Calculated properties

According to transition-state theory on PBEsol with r2SCAN+rVV10's prefactor, a single Zn adatom on the Cu(110) surface (remark: the same calculation in r2SCAN+rVV10 missed its lab check on barriers; the prefactor is assumed, and may be tenfold off) has a kex per path, adatom ↔ surface atom (T = 25 °C) of 9.2e+06 s⁻¹, a kex per path, adatom ↔ surface atom (T = 100 °C) of 1.1e+08 s⁻¹, a kex per path, adatom ↔ surface atom (T = 250 °C) of 1.9e+09 s⁻¹ and a kex per path, adatom ↔ surface atom (T = 400 °C) of 9.1e+09 s⁻¹.